Q: What does HSE give for the point defect Ni_{Al} in LaYAl2 (space group Fm-3m, no. 225) (1-in-16 replacement) (remark: doubtful)?
A: The substitution energy E_sub is 0.97 eV.

Task: estimate the GAM result for a (010)-cut slab of Ta2NbP (around 14 Å in thickness, indices relative to the ordered structure's axes, outermost Nb exchanged for Mo).
Answer: D(E) averaged from about 0.2 eV below to about 0.2 eV above EF 0.649 states/eV per atom

Q: What does GGA-PBEsol give for the point defect Ga_{Mg}^× (next to 2 Ga and 10 Mg) in Mg14GaSn (space group P-6m2, no. 187) (supercell size: 32 atoms)?
A: The D(E) averaged from about 0.4 eV below to about 0.4 eV above EF is 0.418 states/eV per atom.

Task: estimate the MS1 result for the point defect As_{Tl}^× (next to 1 Ag, 1 As, 6 Se and 2 Tl) in AgTl2AsSe4 (space group P1, no. 1) (32 atoms per supercell, pure elements as reference) (remark: doubtful: it includes the strain energy of another functional's geometry).
Answer: energy of formation 1.34 eV